{"formula": "α-alumina", "sg": "R-3c", "case": "C-for-O substitution (CO), charge +1, spin 1/2, about C1 symmetry, nucleus: Al with 5 O at 1.85 to 2.00 Å and 1 C at 2.06 Å, 2.06 Å from the atom with the most spin", "xc": "DD-PBE0 on HSE06 geometries", "remark": "this charge is never the stable one", "²⁷Al quadrupolar coupling constant [MHz]": -4.11, "site spin magnetisation (Voronoi-cell integration) [electrons]": 0.035}